DFT results

Calculations on MoO5Y2 (space group P2/m, #10) with DFT (r2SCAN) yield a volume per atom of 13.2 Å³ per atom.
Calculations on bismuth zinc titanate (Bi2ZnTiO6) (space group P1, #1) with r²SCAN+D4 yield a net magnetic moment μ of 0.00 μB/atom.
With r²SCAN+U, we obtain for FeO4Os (space group P2/c, #13) a shear modulus μ of 99 GPa and an elastic modulus (E) of 257 GPa.
Calculations on Ta2Cr4SiC4P (space group Pmma) with DFT (r2SCAN) yield a calculated bandgap energy of 0.00 eV.
Calculations on the (0001) facet of CGaV2 MAX phase with DFT (r2SCAN) yield a γ_surf of 2.47 J m⁻².
Calculations on Ga3Ge2 (space group C2/c, #15) with DFT (r2SCAN) yield a volume per atom of 21.2 Å³ per atom.
Calculations on trirutile O6Ta2V with r²SCAN+U yield a shear modulus μ of 93 GPa and an elastic modulus (E) of 243 GPa.
With DFT (r2SCAN), we obtain for Cr2GaGe (space group P21/m) a maximum atomic magnetic moment μ_max of 3.20 μB, a magnetisation μ_0M of 0.00 T, a magnitude of the spin polarization at the Fermi level of 0.00 % and an energy by which FM order is favored over the best competing order of -205 meV per magnetic atom.